Computed values

Q: What does GGA-PBE give for the (010) surface plane of Al2BaSi2 [Pnma] (8.5 Å thick film)?
A: The E_vac − E_VBM is 3.67 eV.

Q: What does PBE+U give for the (100) surface plane of Zn2Mg3O5 [C2/m] (17.5 Å thick film) (remark: doubtful: it includes the strain energy of another functional's geometry)?
A: The surface energy per unit area is 2.38 J/m^2.

Task: estimate the r2SCAN meta-GGA result for an indium-for-cobalt substitution in spherocobaltite (cobalt carbonate) (1 out of 8) (remark: not the ground state).
Answer: net spin magnetization integrated over the cell 20 μB and largest on-site spin moment 2.634 μB

Task: estimate the GGA-PBE result for the (010) surface plane of distrontium cuprate [Immm] (4.0 Å thick film).
Answer: work function Φ 3.48 eV

Task: estimate the PET-OMAD-S (machine-learned potential) result for the (100) surface plane of NiIrSi2 [Pmn2_1] (7.0 Å thick film).
Answer: surface energy per unit area 2.17 J/m^2

Q: What does r2SCAN meta-GGA give for a titanium-for-zirconium substitution in Mo2Zr Laves phase (1 out of 8)?
A: The DOS near EF (about ±0.4 eV) is 0.585 states/eV per atom.

Task: estimate the DFT-LDA result for the (0001) surface plane of SnGe [R-3m] (7.1 Å slab, dangling bonds saturated with H).
Answer: E_vac − E_VBM 4.70 eV

Task: estimate the GGA-PBE result for neutral antisite indium on the gallium sublattice in GaInO3 [R32] (40-atom supercell).
Answer: mean outward NN displacement Δr around the defect 0.114 Å and largest displacement magnitude among host-lattice atoms 0.155 Å

Q: What does GGA-PBE give for the (110) surface plane of beta-brass (ZnCu) [Pm-3m] (4.2 Å thick film)?
A: The DOS near EF (about ±0.2 eV) is 0.508 states/eV per atom.

Q: What does WC give for the (0001) surface of A-type Lu2O3 [P-3m1] (5.7 Å film)?
A: The E_vac − E_VBM is 6.39 eV.

Q: What does PW91 give for a titanium-for-aluminum substitution in AlGaAsSb [Pmm2] (25% Ti doping, -3% biaxial strain in the (001) plane ({001} in the parent tetragonal cell))?
A: The calculated energy of the lowest unoccupied state relative to the highest occupied state is 0.000 eV.

Task: estimate the GGA-PBEsol result for neutral interstitial oxygen in GaAlCu2O4 [P-3m1] (32-atom supercell).
Answer: largest displacement magnitude among host-lattice atoms 0.182 Å

Q: What does HSE06 hybrid DFT give for the (010) surface plane of Cd3SSeTe [Cm] (8.8 Å thick film)?
A: The electron affinity χ is 3.92 eV.

Task: estimate the RPBE result for a tin-for-titanium substitution in BiTiLa2O6 [R3] (1 out of 4) (remark: doubtful: it includes the strain energy of another functional's geometry).
Answer: energy of substitution 5.28 eV

Task: estimate the r2SCAN meta-GGA result for a sheet of MoReS2Se2 [Cm] (1 layer) (remark: doubtful).
Answer: work function Φ 4.86 eV

Task: estimate the DFT-LDA result for a (101)-oriented film of CuNi (~8 Å slab cut parallel to {111} of the cubic parent structure, with Ag occupying the outermost Cu sites).
Answer: ⟨dNN⟩ 2.417 Å, thickness d from the bottommost to the topmost atom 7.438 Å and shortest interatomic distance between a substituted site and the remainder of the film 2.594 Å